Computed values

tetragonal LaN$_2$ (space group I4/mmm), C-on-N substitution (CN), x_C = 6.25% / r²SCAN / electronic DOS in a window of about ±0.4 eV centered on the Fermi energy: 0.537 states/eV per atom
Al5AsTe3Se (space group Imm2) / GGA-PBEsol / average distance from Te to its 6 nearest neighbors: 2.862 Å
rhombohedral NiCu$_4$Al$_2$ (space group R3m) / MACE-MPA-0 (machine-learned potential) (remark: without LO-TO splitting) / highest optical phonon frequency at Γ: 312 cm^-1
CoTeO3 (space group Pnma), (001) surface, 5.3 Å film / r²SCAN (remark: not the ground state) / largest on-site spin moment: 2.546 μ_B
Y2Ni3 (space group Cmce), (110) surface, 6.6 Å film / PET-OMAD-S (machine-learned potential) / surface energy per unit area: 1.5 J/m^2
tetragonal ordered Rb$_{0.8}$K$_{0.2}$F (100) surface (space group I4/mmm), film 7.9 angstroms in thickness / HISS+SOC / VBM depth below vacuum: 7.6 eV
AgInTe2 (space group I-42d), Pt substituting for In, 1 in 8 / HSE (remark: doubtful: it includes the strain energy of another functional's geometry) / ΔE$_{sub}$: 2.2 eV
tetragonal BaPdSi$_3$ (100) surface (space group I4mm), film 4.4 angstroms in thickness / r²SCAN / surface energy per unit area: 0.8 J/m^2